Calculated properties

Task: estimate the ωB97M-V//ωB97X-D3(BJ) result for the gas-phase dissociation Si(OH)2(OEt)⁺ → Si(OH)(OEt) + OH⁺ (remark: not checked against measurements).
Answer: reaction energy for dissociation at 0 K 9.94 eV

Task: estimate the ωB97M-V//ωB97X-D3(BJ) result for the gas-phase dissociation CFClI⁻ → CFCl + I⁻ (remark: not checked against measurements).
Answer: reaction energy for dissociation at 0 K 0.48 eV